Relaxed structures from a DFT study of an In vacancy near the interface of Al2O3 on As-terminated In0.5Ga0.5As(001)

They can include metastable forms and reference structures, such as a clean host or a free molecule. Learned potentials proposed many of the starting structures, and made any amorphous part.

A periodic cell (Al58As56Ga24H4In23O81, net moment 1 μB), relaxed in HSE06:
246
Lattice="11.849 0 0 0 11.7451 0 -0.5169 -0.4714 31.2563" pbc="T T T"
As 0.9 0.748 0.226
As 4.124 4.719 0.221
As 7.922 2.082 0.255
As 8.09 7.73 0.293
As 10.607 4.824 0.417
H 5.223 5.751 0.423
As 0.617 6.494 0.527
As 3.418 9.343 0.656
As 9.569 9.677 0.687
In 11.779 2.762 1.577
In 5.748 8.712 1.568
Ga 2.615 11.48 1.618
In 5.678 2.939 1.727
Ga 8.488 0.002 1.756
Ga 2.585 5.712 1.917
Ga 8.957 5.912 1.894
In 11.655 8.598 1.95
As 4.031 1.331 3.062
As 10.057 1.389 3.113
As 7.318 4.42 3.191
As 4.148 7.188 3.201
As 7.202 10.175 3.211
As 1.381 4.111 3.328
As 1.358 10.166 3.332
As 10.103 7.234 3.561
Ga 8.65 2.8 4.593
In 5.598 11.67 4.632
In 11.568 -0.07 4.709
Ga 2.77 8.651 4.689
Ga 2.767 2.734 4.787
In 11.722 5.63 4.848
In 5.582 5.696 4.791
Ga 8.596 8.736 4.759
As 7.237 1.385 6.082
As 10.006 4.185 6.245
As 1.421 7.22 6.205
As 7.236 7.218 6.166
As 4.081 10.183 6.154
As 9.987 10.201 6.16
As 1.261 1.399 6.29
As 3.972 4.262 6.329
Ga 8.629 -0.064 7.542
In 5.723 2.857 7.641
Ga 8.663 5.804 7.631
In 5.691 8.728 7.635
In 11.595 8.692 7.579
Ga 2.667 11.59 7.637
As 11.524 3.018 7.816
Ga 2.477 5.717 7.901
As 10.06 1.415 8.963
As 4.166 1.283 9.074
As 7.332 4.305 9.098
As 10.137 7.141 9.093
As 4.116 7.206 9.071
As 1.394 10.083 9.103
As 7.377 10.168 9.063
In 0.241 5.412 9.874
In 11.674 -0.095 10.45
Ga 8.784 2.893 10.531
In 5.722 5.782 10.533
Ga 8.755 8.677 10.536
In 5.815 -0.154 10.598
Ga 2.781 8.594 10.59
Ga 3.087 2.521 10.847
As 10.299 4.334 11.822
As 1.317 7.02 11.841
As 1.35 1.352 12.032
As 7.42 1.419 11.985
As 7.34 7.228 11.988
As 4.211 10.06 11.982
As 10.118 10.196 11.983
As 4.193 4.283 12.086
Ga 2.826 -0.188 13.324
Ga 8.782 5.697 13.283
In -0.154 8.586 13.368
Ga 8.794 -0.018 13.458
Ga 2.634 5.69 13.457
In 5.871 2.83 13.57
In -0.209 2.877 13.554
In 5.782 8.64 13.577
As 4.165 1.259 14.778
As 10.008 7.145 14.816
As 1.431 10.181 14.758
As 4.03 7.109 14.89
As 7.43 10.279 14.866
As 7.403 4.444 14.999
As 10.155 1.357 15.106
As 1.388 4.25 15.125
Ga 2.876 8.844 16.245
Ga 8.809 8.777 16.265
In 5.648 -0.198 16.355
Ga 2.794 2.535 16.396
In -0.057 -0.243 16.539
Ga 8.725 2.936 16.45
In 5.552 5.717 16.521
In 11.536 5.801 16.46
As 0.76 7.987 17.471
As 6.603 7.971 17.482
H 8.448 0.34 17.728
As 2.139 0.564 17.745
As 4.582 3.532 17.727
As 7.335 1.373 17.753
As 4.696 9.592 17.826
As 10.66 9.48 17.867
As 10.007 4.523 18.236
H 1.073 7.699 18.925
Al 3.03 3.958 19.431
O 9.619 -0.231 19.739
O 1.427 4.668 19.752
O 6.892 5.911 19.823
O 0.004 1.968 19.948
Al -0.149 3.756 19.861
Al 6.927 7.852 19.891
Al 1.573 1.048 20.049
Al 8.647 5.723 19.974
Al 7.47 1.749 20.187
O 6.952 9.625 20.178
O 4.537 0.345 20.319
O 8.787 7.497 20.394
Al 10.411 1.063 20.497
O 9.137 2.345 20.52
Al 8.347 10.678 20.505
O 2.765 2.486 20.602
O 3.837 5.169 20.556
Al 5.649 10.828 20.639
O 6.094 2.785 20.713
Al 4.499 1.953 20.772
O 7.143 0.172 20.947
Al 5.488 5.758 20.87
Al 2.147 5.842 21.042
O 5.462 7.524 21.08
O 1.13 -0.12 21.259
O 2.648 7.523 21.409
O 11.161 3.869 21.589
O 8.754 4.968 21.604
O 0.406 6.389 21.599
Al 9.841 8.255 21.664
O -0.306 8.889 21.843
O 9.139 9.886 21.874
Al 9.344 3.331 22.015
Al 4.156 8.323 22.013
O 4.753 10.04 22.026
O 10.506 0.758 22.277
O 6.249 5.131 22.397
Al 1.092 7.858 22.382
Al 0.645 10.408 22.357
O 4.408 2.66 22.5
Al 6.181 3.331 22.461
O 2.002 4.769 22.502
O 7.801 2.562 22.65
Al 0.201 4.99 22.63
Al 2.726 3.216 22.779
Al 7.928 5.896 22.923
O 9.267 7.177 22.987
O 1.93 9.408 23.024
Al 9.731 10.859 23.222
Al 11.423 1.856 23.332
O 1.25 2.436 23.314
Al 4.798 10.983 23.59
O 5.896 0.756 23.749
O 10.113 3.013 23.671
O 4.109 7.73 23.719
O 11.407 10.737 23.814
O 8.474 0.033 24.022
Al 7.475 1.493 24.02
O 3.546 0.518 24.128
O 1.244 7.305 24.08
O 7.084 7.046 24.243
O 6.118 3.16 24.312
O -0.394 5.177 24.318
Al 4.644 1.943 24.447
O 8.32 4.858 24.389
O 6.132 10.021 24.386
O 9.042 9.445 24.518
O 3.23 3.302 24.626
Al 8.799 7.723 24.625
Al 2.58 8.578 24.557
Al 5.388 7.185 24.795
Al 9.967 4.295 24.901
O 3.766 9.972 24.853
O -0.022 1.397 25.004
Al 7.714 10.459 24.97
Al 6.679 4.639 25.108
Al 1.527 2.386 25.22
O 5.108 5.48 25.269
Al 0.82 6.105 25.318
Al -0.13 -0.285 25.398
Al 3.024 -0.296 25.678
O 7.895 1.672 25.814
Al 3.597 4.616 25.822
O 2.471 5.9 25.944
O 1.355 10.742 25.936
O 9.573 6.993 25.96
Al 5.321 9.847 26.002
O 2.465 1.301 26.287
O 4.942 1.978 26.267
O 0.985 3.673 26.251
O 5.324 8.09 26.326
O 2.226 8.437 26.312
O 10.328 0.05 26.489
O 9.861 3.456 26.45
Al 9.521 1.67 26.611
O 7.114 10.248 26.605
Al 6.555 2.339 26.771
O 6.813 4.102 26.756
O 0.298 6.715 26.901
O 4.414 11.106 26.886
Al 10.59 7.549 27.251
O 11.143 9.251 27.274
Al 1.136 9.554 27.342
Al 3.497 2.038 27.545
O 3.508 3.857 27.461
Al 2.143 6.986 27.476
Al 1.103 3.656 27.987
Al 10.63 10.827 27.997
Al 5.199 7.616 28.062
Al 9.687 3.71 28.31
O 3.826 6.523 28.254
Al 7.691 10.019 28.272
O 9.372 1.937 28.375
O 6.897 2.026 28.434
Al 6.749 4.846 28.358
O 6.581 6.58 28.441
O 8.394 8.465 28.406
O 0.472 11.123 28.379
O 1.854 2.128 28.623
O 11.349 4.099 28.692
O 1.673 5.289 28.714
O 1.781 8.45 28.654
O 9.05 11.119 28.722
Al 4.749 11.217 28.652
O 8.458 4.914 28.762
O 10.34 6.752 28.837
O 4.699 9.153 28.797
O 4.454 1.336 28.902
Al 3.607 4.89 28.988
O 6.545 11.172 29.017
Al 8.434 6.858 29.116
Al 7.996 0.809 29.217
O 5.419 4.095 29.227
O 2.981 11.039 29.204
Al 1.552 0.457 29.36
Al -0.096 5.723 29.37
Al 3.055 9.275 29.599
Al 5.666 2.352 29.708
H 9.495 9.408 30.52

A periodic cell (Al58As56Ga24H4In23O81, net moment 1 μB), relaxed in HSE06:
246
Lattice="11.849 0 0 0 11.7451 0 -0.5169 -0.4714 31.2563" pbc="T T T"
As 0.896 0.69 0.222
As 4.139 4.669 0.236
As 7.957 2.029 0.259
As 8.142 7.662 0.338
As 10.654 4.77 0.429
H 5.222 5.716 0.449
As 0.643 6.449 0.547
As 3.445 9.277 0.646
As 9.63 9.593 0.761
In 11.793 2.693 1.598
In 5.78 8.664 1.572
Ga 2.616 11.406 1.592
In 5.738 2.89 1.709
Ga 8.533 11.686 1.783
Ga 2.594 5.656 1.947
Ga 9.023 5.841 1.928
In 11.66 8.458 2.091
As 4.092 1.244 2.981
As 10.07 1.346 3.152
As 7.401 4.347 3.186
As 4.174 7.142 3.198
As 7.263 10.084 3.224
As 1.391 4.035 3.353
As 1.39 10.103 3.354
As 10.153 7.03 3.721
In 5.595 11.559 4.584
Ga 2.891 2.678 4.687
Ga 8.643 2.718 4.678
In 5.715 5.687 4.716
Ga 2.776 8.564 4.709
In 11.594 11.632 4.733
Ga 8.673 8.669 4.811
In 11.733 5.328 5.094
As 7.171 1.294 6.038
As 4.111 10.096 6.146
As 1.469 1.306 6.171
As 4.149 4.216 6.166
As 1.425 7.119 6.225
As 7.297 7.162 6.2
As 10.012 10.189 6.208
As 9.967 3.8 6.586
Ga 8.659 0.036 7.541
In 5.719 2.776 7.635
In 11.626 8.643 7.599
Ga 2.805 11.598 7.649
Ga 2.75 5.644 7.702
Ga 8.631 5.684 7.709
In 5.761 8.714 7.662
As 10.111 1.845 8.532
As 1.276 4.018 8.783
As 1.374 10.158 9.042
As 4.153 1.316 9.126
As 7.171 4.348 9.14
As 4.103 7.241 9.051
As 10.057 7.176 9.094
As 7.38 10.251 9.051
In -0.124 0.112 10.346
Ga 2.747 2.934 10.419
Ga 8.723 2.91 10.37
In -0.111 5.591 10.38
Ga 2.741 8.668 10.535
Ga 8.727 8.76 10.507
In 5.784 -0.107 10.591
In 5.632 5.857 10.623
As 1.399 1.505 11.937
As 7.414 1.468 11.929
As 1.334 7.165 11.921
As 10.116 10.349 11.864
As 4.099 4.292 12.039
As 10.082 4.262 11.953
As 7.318 7.312 11.982
As 4.176 10.1 11.96
Ga 2.784 -0.091 13.247
Ga 8.68 5.764 13.338
Ga 8.781 0.052 13.415
In -0.183 8.751 13.36
In -0.199 2.863 13.546
In 5.821 2.898 13.479
Ga 2.654 5.727 13.457
In 5.75 8.703 13.573
As 4.149 1.317 14.732
As 1.424 10.297 14.748
As 9.989 7.234 14.781
As 7.421 10.342 14.835
As 4.01 7.171 14.898
As 7.332 4.475 15.004
As 10.132 1.396 15.104
As 1.36 4.304 15.104
Ga 2.854 8.92 16.228
In 5.628 -0.138 16.319
Ga 8.789 8.841 16.252
Ga 2.783 2.59 16.366
Ga 8.703 2.985 16.435
In 11.513 5.865 16.43
In -0.076 -0.178 16.549
In 5.523 5.772 16.529
As 0.744 8.048 17.444
As 6.592 8.021 17.478
H 8.429 0.377 17.705
As 2.134 0.624 17.736
As 7.32 1.415 17.737
As 4.568 3.571 17.716
As 4.692 9.656 17.812
As 10.644 9.533 17.859
As 10.005 4.561 18.22
H 1.068 7.752 18.894
Al 3.023 3.969 19.432
O 9.6 -0.208 19.736
O 1.422 4.682 19.755
O 6.888 5.927 19.815
O -0.004 1.985 19.949
Al -0.157 3.775 19.853
Al 6.921 7.867 19.886
Al 1.571 1.071 20.049
Al 8.643 5.738 19.971
Al 7.464 1.765 20.172
O 6.944 9.636 20.185
O 4.514 0.357 20.33
O 8.782 7.512 20.395
Al 10.402 1.08 20.494
O 9.129 2.363 20.516
Al 8.335 10.693 20.505
O 2.76 2.506 20.623
O 3.834 5.176 20.562
Al 5.633 10.838 20.627
O 6.089 2.798 20.714
Al 4.495 1.964 20.783
O 7.127 0.188 20.931
Al 5.486 5.767 20.868
Al 2.145 5.849 21.048
O 5.458 7.532 21.076
O 1.127 -0.109 21.251
O 2.646 7.531 21.412
O 11.153 3.886 21.583
O 8.747 4.981 21.602
O 0.405 6.4 21.603
Al 9.837 8.268 21.664
O -0.307 8.9 21.842
O 9.136 9.9 21.871
Al 9.342 3.344 22.012
Al 4.156 8.329 22.013
O 4.753 10.046 22.026
O 10.501 0.768 22.274
O 6.248 5.141 22.397
Al 1.09 7.868 22.382
Al 0.649 10.418 22.351
O 4.41 2.667 22.509
Al 6.183 3.34 22.463
O 1.996 4.773 22.507
Al 0.196 5 22.63
O 7.803 2.572 22.653
Al 2.721 3.217 22.771
Al 7.927 5.906 22.926
O 9.272 7.184 22.989
O 1.931 9.416 23.024
Al 9.735 10.872 23.216
Al 11.421 1.859 23.335
O 1.251 2.43 23.316
Al 4.805 10.986 23.59
O 5.899 0.762 23.745
O 10.116 3.021 23.668
O 4.113 7.731 23.719
O 11.411 10.749 23.808
O 8.477 0.038 24.024
Al 7.477 1.497 24.019
O 3.551 0.517 24.131
O 1.247 7.314 24.082
O 7.088 7.056 24.243
O 6.121 3.163 24.316
O -0.391 5.182 24.323
Al 4.645 1.945 24.445
O 8.322 4.866 24.393
O 6.14 10.03 24.393
O 9.052 9.45 24.518
O 3.228 3.3 24.628
Al 8.807 7.728 24.629
Al 2.584 8.583 24.555
Al 5.391 7.183 24.794
Al 9.97 4.298 24.903
O 3.774 9.971 24.854
O -0.028 1.401 25.01
Al 7.724 10.461 24.975
Al 6.684 4.637 25.115
Al 1.532 2.382 25.222
O 5.113 5.478 25.274
Al 0.826 6.112 25.316
Al -0.126 -0.285 25.396
Al 3.03 -0.3 25.678
O 7.899 1.669 25.816
Al 3.6 4.611 25.825
O 2.474 5.894 25.947
O 1.358 10.736 25.931
O 9.575 6.998 25.97
Al 5.329 9.842 26.005
O 2.467 1.294 26.291
O 4.948 1.974 26.268
O 0.99 3.662 26.261
O 5.33 8.084 26.328
O 2.234 8.434 26.312
O 9.864 3.453 26.45
O 10.332 0.04 26.491
Al 9.53 1.664 26.605
O 7.129 10.229 26.611
Al 6.56 2.335 26.775
O 6.819 4.099 26.764
O 0.308 6.711 26.905
O 4.42 11.1 26.889
Al 10.6 7.538 27.261
O 11.149 9.241 27.284
Al 1.141 9.549 27.34
Al 3.504 2.029 27.547
O 3.514 3.849 27.466
Al 2.151 6.984 27.474
Al 1.11 3.642 27.994
Al 10.639 10.819 28.001
Al 5.208 7.605 28.064
Al 9.694 3.699 28.308
O 3.832 6.514 28.259
Al 7.702 10.003 28.281
O 9.38 1.925 28.371
O 6.906 2.02 28.439
Al 6.757 4.838 28.367
O 8.399 8.451 28.447
O 0.484 11.117 28.374
O 6.587 6.571 28.459
O 1.863 2.115 28.632
O 11.354 4.085 28.695
O 1.681 5.271 28.73
O 1.788 8.444 28.653
O 9.061 11.103 28.731
Al 4.758 11.207 28.654
O 8.466 4.901 28.774
O 10.355 6.736 28.849
O 4.711 9.145 28.798
O 4.463 1.327 28.904
Al 3.611 4.879 28.994
O 6.554 11.165 29.015
Al 8.449 6.839 29.141
Al 8.005 0.794 29.21
O 5.426 4.085 29.235
O 2.993 11.028 29.215
Al 1.561 0.443 29.364
Al -0.086 5.702 29.386
Al 3.066 9.262 29.598
Al 5.674 2.341 29.712
H 9.645 9.285 30.616

A periodic cell (Al116As112Ga48H8In47O162, charge +3), relaxed in HSE06:
493
Lattice="11.849 11.7451 0 -11.849 11.7451 0 -0.5169 -0.4714 31.2563" pbc="T T T"
As 4.168 4.753 0.195
As -10.916 12.459 0.207
As 0.935 12.478 0.221
As -3.849 13.8 0.22
As 7.942 13.812 0.235
As 4.185 16.493 0.224
As -3.724 7.712 0.296
As -3.706 19.495 0.28
As -1.205 4.841 0.403
H 5.245 5.812 0.382
As -1.171 16.626 0.412
H 5.276 17.539 0.403
As 0.647 6.507 0.452
As 0.702 18.279 0.484
As 3.469 9.352 0.636
As 9.613 9.711 0.647
As -8.369 9.386 0.651
As -2.238 9.664 0.67
In -0.033 2.746 1.486
In -6.036 8.719 1.544
In 5.808 8.728 1.519
In -0.025 14.516 1.536
Ga -9.152 11.531 1.56
Ga 2.664 11.484 1.599
In -6.004 14.77 1.567
Ga -3.297 11.742 1.746
Ga 8.47 11.75 1.706
In 5.744 14.71 1.682
Ga 2.619 5.775 1.847
Ga -2.84 5.916 1.898
In -0.143 8.584 1.903
Ga 2.643 17.476 1.902
Ga -2.804 17.724 1.887
In -0.109 20.392 1.863
As -7.585 13.084 2.921
As 4.124 13.079 3.006
As -1.74 13.147 3.095
As 10.043 13.194 3.064
As -4.43 16.192 3.121
As -4.442 4.405 3.169
As 4.186 7.213 3.169
As -4.586 10.166 3.21
As 7.237 10.181 3.209
As 4.201 18.96 3.185
As 1.385 4.133 3.251
As 1.395 10.139 3.293
As -10.38 10.198 3.32
As 1.43 15.868 3.282
As -1.663 19.092 3.527
As -1.695 7.25 3.552
Ga -8.605 14.834 4.284
In 11.29 11.376 4.399
In -6.117 11.702 4.646
In 5.639 11.673 4.63
Ga -3.116 14.598 4.568
In 5.74 5.766 4.672
Ga 2.817 8.666 4.668
In -0.251 11.631 4.658
Ga 2.852 14.476 4.682
Ga 8.691 14.565 4.658
In -0.121 17.387 4.749
In 5.709 17.471 4.703
Ga 2.802 20.353 4.706
In -0.101 5.639 4.832
Ga -3.181 8.754 4.784
Ga 8.627 8.753 4.77
As -7.686 10.168 6.113
As 4.124 10.173 6.147
As 1.424 13.04 6.122
As -4.466 13.111 6.08
As 7.292 13.111 6.097
As 4.202 4.21 6.19
As -4.538 7.203 6.167
As 1.448 7.218 6.167
As 7.285 7.233 6.187
As -1.797 10.199 6.201
As -1.803 15.992 6.16
As 4.172 15.962 6.169
As 1.462 18.9 6.175
As -1.755 4.202 6.305
As 10.02 10.172 6.273
As -0.22 2.664 7.494
Ga 2.706 5.679 7.58
In -0.189 8.686 7.628
In 5.692 8.709 7.645
Ga 2.754 11.601 7.644
Ga -3.149 11.656 7.637
Ga 8.657 11.72 7.62
In -6.016 14.496 7.632
In -0.16 14.525 7.593
Ga 2.804 17.434 7.639
Ga -3.162 17.491 7.617
In -0.166 20.351 7.611
Ga -3.186 5.783 7.709
In -6.09 8.677 7.666
In 5.741 14.531 7.67
Ga -8.757 11.249 7.99
As -1.743 1.483 9.04
As 1.195 4.157 8.966
As -4.561 4.309 9.127
As 4.091 7.139 9.052
As -1.816 7.262 9.116
As 1.401 10.133 9.111
As -4.523 10.195 9.099
As 7.331 10.203 9.086
As -7.682 13.091 9.123
As -1.771 13.095 9.077
As 4.137 13.06 9.116
As -4.526 16.041 9.108
As 1.402 16.007 9.082
As 4.132 18.941 9.081
As -1.806 18.956 9.097
As 1.367 21.809 9.176
Ga 2.676 2.779 10.533
Ga 2.753 8.61 10.545
Ga -3.122 14.567 10.537
In -0.199 -0.073 10.556
Ga -3.154 2.898 10.576
In -0.298 5.704 10.552
In 5.682 5.74 10.575
Ga -3.176 8.74 10.612
Ga 8.679 8.719 10.563
In -0.197 11.619 10.566
In 5.738 11.615 10.613
Ga 2.771 14.555 10.563
In -0.229 17.442 10.553
In 5.678 17.505 10.621
Ga 2.781 20.312 10.633
In -6.073 11.606 10.661
As 1.358 1.378 12.038
As 4.066 4.242 12.005
As 1.347 7.134 11.975
As -4.562 7.241 12.035
As 4.172 10.043 11.986
As -7.67 10.056 12.021
As 10.064 10.2 12.015
As 1.375 13.128 12.004
As 7.369 13.145 12.007
As -4.483 13.163 12.037
As 1.344 18.884 12.041
As -4.565 18.976 11.997
As -1.79 4.236 12.101
As -1.778 10.188 12.064
As -1.777 15.962 12.055
As 4.117 15.995 12.078
Ga -9.059 11.585 13.348
Ga 2.786 11.586 13.314
Ga -3.209 17.46 13.41
Ga -3.221 5.734 13.459
Ga 2.651 5.666 13.494
In -0.199 8.64 13.491
Ga -3.095 11.738 13.525
Ga 8.749 11.737 13.506
In -6.096 14.592 13.535
Ga 2.666 17.403 13.534
In -0.203 20.423 13.494
In -0.191 2.803 13.649
In -6.102 8.648 13.638
In 5.739 8.644 13.596
In -0.175 14.538 13.614
In 5.795 14.585 13.558
As -10.448 10.249 14.827
As 1.41 10.233 14.801
As -7.717 13.008 14.806
As 4.143 12.993 14.788
As 4 7.121 14.918
As -1.881 7.162 14.886
As -4.456 10.282 14.916
As 7.39 10.27 14.888
As -1.888 18.905 14.852
As -4.567 16.164 15.034
As 3.997 18.878 14.951
As -4.558 4.415 15.072
As -1.737 1.341 15.164
As 1.376 4.256 15.154
As -1.723 13.096 15.157
As 1.372 15.984 15.157
Ga -3.076 8.791 16.333
Ga 8.765 8.778 16.308
Ga -9.019 8.871 16.299
Ga 2.837 8.863 16.272
In 5.614 11.549 16.381
In -6.236 11.562 16.397
Ga -9.078 14.28 16.434
Ga 2.783 14.265 16.424
Ga -3.161 2.943 16.497
In -0.335 5.801 16.499
Ga -3.165 14.693 16.472
In -0.34 17.547 16.476
In 5.499 5.726 16.567
In -11.947 11.519 16.629
In -0.086 11.51 16.608
In 5.495 17.472 16.589
As -5.286 7.98 17.512
As 0.736 7.994 17.496
As 6.565 7.975 17.5
As 0.722 19.737 17.494
H -3.427 12.09 17.73
H 8.422 12.073 17.733
As 4.669 9.588 17.845
As -9.727 12.314 17.779
As 2.132 12.3 17.769
As -4.538 13.123 17.77
As 7.31 13.105 17.774
As -7.28 15.27 17.752
As 4.572 15.26 17.754
As -1.207 9.479 17.925
As -7.177 9.599 17.865
As -1.226 21.215 17.912
As -1.86 4.508 18.249
As -1.864 16.261 18.235
H 1.065 7.704 18.944
H 1.036 19.436 18.944
Al 3.014 3.958 19.447
Al 3.014 15.698 19.443
O -2.249 11.513 19.729
O 9.605 11.513 19.734
O 1.413 16.41 19.748
O 1.412 4.666 19.755
O -4.971 5.908 19.823
O -4.974 17.658 19.819
Al -0.159 3.748 19.868
Al -4.935 7.852 19.909
Al 6.912 7.855 19.902
O -0.002 13.707 19.945
Al -0.16 15.494 19.855
O -0.001 1.962 19.961
Al -3.218 5.719 19.974
Al -3.219 17.468 19.966
Al -10.278 12.797 20.078
Al 1.57 12.796 20.064
O -4.908 9.626 20.182
O 6.94 9.629 20.175
Al -4.384 13.496 20.202
Al 7.466 13.491 20.204
O -7.324 12.098 20.31
O 4.537 12.097 20.303
O -3.076 7.492 20.393
O -3.078 19.241 20.392
Al -1.446 1.056 20.497
O -2.714 2.341 20.517
Al -3.515 10.678 20.509
Al 8.338 10.676 20.509
Al -1.446 12.801 20.489
O -2.713 14.088 20.509
O 3.825 5.169 20.563
Al -6.216 10.829 20.631
Al 5.641 10.832 20.642
O -9.095 14.242 20.646
O 2.755 14.235 20.635
O 3.827 16.911 20.558
O -5.758 14.542 20.707
O 6.095 14.538 20.71
Al -7.348 13.704 20.77
Al 4.502 13.703 20.764
Al -6.372 5.755 20.877
Al 5.476 5.759 20.875
Al 2.134 5.843 21.047
O -4.72 11.917 20.951
O 7.137 11.914 20.963
Al 2.138 17.586 21.043
O -6.393 7.52 21.088
O 5.452 7.525 21.084
O -10.718 11.621 21.274
O 1.133 11.622 21.264
O 2.634 7.521 21.41
O 2.64 19.264 21.41
O -0.697 3.867 21.591
O -3.104 4.963 21.598
O 0.395 6.386 21.604
O -0.696 15.612 21.58
O -3.102 16.709 21.588
O 0.4 18.13 21.6
Al -2.009 8.251 21.656
Al -2.009 19.996 21.657
O -0.309 8.887 21.844
O -0.307 20.628 21.845
O -2.712 9.881 21.867
O 9.136 9.88 21.871
Al -2.51 3.328 22.01
Al -7.704 8.323 22.011
Al 4.14 8.326 22.008
O -7.109 10.041 22.017
O 4.739 10.043 22.019
Al -2.506 15.075 22.001
O -1.35 0.745 22.276
O -1.347 12.492 22.267
O -5.604 5.13 22.403
Al 1.08 7.851 22.391
Al 0.649 10.401 22.354
O -5.602 16.879 22.399
Al 1.085 19.593 22.39
Al 0.648 22.141 22.36
O 1.994 4.763 22.502
O -7.432 14.399 22.501
O 4.415 14.395 22.499
Al -5.667 15.079 22.456
Al 6.181 15.075 22.459
O 1.995 16.502 22.496
Al 0.196 4.986 22.632
O -4.051 14.301 22.63
O 7.797 14.298 22.639
Al 0.198 16.728 22.624
Al 2.718 3.199 22.737
Al 2.719 14.941 22.743
Al -3.921 5.897 22.915
Al -3.917 17.641 22.907
O -2.576 7.17 22.979
O -9.92 9.395 23.029
O 1.929 9.398 23.027
O -2.579 18.916 22.98
Al -2.109 10.854 23.21
Al 9.737 10.857 23.212
Al -0.429 1.848 23.324
O 1.248 2.422 23.3
Al -0.43 13.592 23.322
O 1.248 14.163 23.305
Al -7.049 10.98 23.579
Al 4.795 10.978 23.583
O -1.742 3 23.665
O -7.741 7.726 23.717
O 4.102 7.728 23.715
O -5.948 12.496 23.744
O -1.741 14.748 23.657
O -0.434 10.74 23.808
O 5.897 12.491 23.751
O -0.439 22.477 23.812
O -3.372 11.767 24.007
O 8.474 11.764 24.014
Al -4.365 13.226 23.997
Al 7.478 13.224 24.006
O 1.232 7.299 24.094
O -8.301 12.259 24.117
O 3.544 12.258 24.118
O 1.244 19.036 24.092
O -4.759 7.044 24.239
O -4.762 18.777 24.247
O -0.396 5.168 24.322
O -5.724 14.906 24.309
O 6.121 14.899 24.311
O -0.39 16.911 24.315
O -3.526 4.856 24.378
O -5.715 10.011 24.371
O 6.129 10.004 24.372
Al -7.204 13.688 24.423
Al 4.642 13.684 24.429
O -3.521 16.602 24.368
O -2.797 9.438 24.514
O 9.046 9.432 24.519
O 3.226 3.294 24.608
Al -3.042 7.718 24.615
Al -9.265 8.567 24.552
Al 2.579 8.571 24.551
O 3.227 15.041 24.611
Al -3.043 19.456 24.62
Al -6.456 7.183 24.783
Al 5.388 7.187 24.78
O -8.08 9.967 24.848
Al -1.885 4.288 24.885
O 3.764 9.968 24.851
Al -1.882 16.038 24.878
O -0.024 1.402 25.002
Al -4.132 10.449 24.951
Al 7.712 10.443 24.952
O -0.036 13.154 25.008
Al -5.168 4.641 25.089
Al -5.168 16.403 25.078
Al 1.536 2.385 25.198
Al 1.53 14.135 25.202
O 5.103 5.482 25.253
Al 0.821 6.084 25.327
O 5.112 17.224 25.26
Al 0.831 17.82 25.323
Al -11.971 11.461 25.385
Al -0.122 11.464 25.385
Al -8.821 11.446 25.664
Al 3.024 11.448 25.666
Al 3.599 4.611 25.792
O -3.931 13.42 25.786
O 7.908 13.413 25.799
Al 3.604 16.353 25.8
O 2.478 5.9 25.945
O -10.489 10.743 25.937
O 1.357 10.743 25.937
O 2.489 17.645 25.947
O -2.268 6.99 25.954
Al -6.526 9.844 25.984
Al 5.318 9.845 25.988
O -2.264 18.724 25.956
O 0.999 3.676 26.235
O -6.896 13.717 26.249
O 1 15.43 26.239
O -6.517 8.087 26.319
O 5.329 8.088 26.317
O 2.224 8.435 26.309
O -9.382 13.043 26.277
O 2.461 13.046 26.276
O 4.946 13.716 26.256
O 2.232 20.182 26.311
O -1.98 3.453 26.436
O -1.974 15.203 26.43
O -1.514 11.783 26.477
O 10.335 11.787 26.477
Al -2.313 1.665 26.584
O -4.732 10.247 26.589
O 7.11 10.249 26.591
Al -2.301 13.413 26.571
Al -5.277 14.098 26.717
Al 6.562 14.087 26.737
O 6.823 15.849 26.74
O -5.021 15.861 26.729
O 0.306 6.684 26.939
O -7.429 11.103 26.875
O 4.417 11.106 26.876
O 0.317 18.435 26.925
Al -1.253 7.551 27.235
Al -1.242 19.288 27.233
O -0.694 9.243 27.269
Al 1.144 9.553 27.336
O -0.691 20.986 27.265
Al 1.145 21.294 27.331
O 3.526 3.85 27.438
O 3.523 15.596 27.447
Al 2.174 6.992 27.459
Al -8.329 13.778 27.511
Al 3.508 13.777 27.52
Al 2.17 18.736 27.46
Al 1.118 3.643 27.968
Al 5.224 7.617 28.048
Al -1.21 10.822 27.979
Al 10.634 10.817 27.974
Al 1.117 15.391 27.975
Al -6.629 7.615 28.05
O 3.848 6.528 28.247
Al -2.15 3.709 28.277
Al -5.087 4.836 28.34
Al -4.155 10.022 28.252
Al 7.694 10.022 28.25
O -2.458 13.678 28.345
Al -2.146 15.455 28.268
Al -5.079 16.591 28.33
O 3.843 18.274 28.256
O -2.466 1.933 28.357
O -5.253 6.571 28.439
O -3.467 8.467 28.416
O 8.395 8.471 28.404
O -11.378 11.117 28.379
O 0.476 11.116 28.381
O -4.933 13.777 28.387
O 6.907 13.779 28.409
O -5.247 18.323 28.439
O 1.865 2.123 28.614
Al -7.083 11.222 28.631
Al 4.762 11.219 28.633
O 1.863 13.867 28.614
O -0.489 4.105 28.666
O 1.707 5.267 28.703
O 1.797 8.444 28.651
O -2.788 11.112 28.709
O 9.059 11.116 28.708
O -0.49 15.849 28.674
O 1.703 17.009 28.72
O 1.797 20.194 28.654
O -3.38 4.903 28.758
O -1.515 6.758 28.822
O -7.127 9.153 28.795
O 4.725 9.155 28.788
O -3.373 16.653 28.75
O -1.502 18.505 28.827
Al 3.627 4.887 28.947
O -7.384 13.082 28.886
O 4.458 13.079 28.89
O -5.289 11.189 28.998
O 6.559 11.187 29.003
Al 3.62 16.632 28.962
Al -3.413 6.849 29.086
Al -3.4 18.6 29.084
O -8.854 11.042 29.192
O 2.994 11.035 29.192
Al -3.832 12.557 29.153
Al 8.007 12.555 29.169
O -6.41 15.839 29.204
O 5.43 15.837 29.217
Al -0.061 5.75 29.263
Al -10.28 12.198 29.317
Al 1.568 12.197 29.337
Al -0.069 17.482 29.308
Al -8.772 9.28 29.575
Al 3.078 9.274 29.574
Al -6.156 14.096 29.647
Al 5.673 14.094 29.667
H -2.345 9.399 30.494
H 9.489 9.465 30.471
